First-principles data

Task: estimate the DD-r²SCAN result for a N substitutional on O in monoclinic hafnia (space group P2_1/c, No. 14) (on the O site with 3 Hf neighbours at a mean 2.08 Å, net spin 0 μB at charge +3 and 1 μB at charge +2, in a metastable form at charge +2) (remark: one charge is never the lowest (negative U); a lower electronic state was found; the carrier changes its orbital on the way; one vibration describes it poorly; the host also self-traps holes; such barriers missed their lab check, and real ones can be far lower).
Answer: hole capture barrier E_b (classical, CCD, initial charge state q = +2) 0.04 eV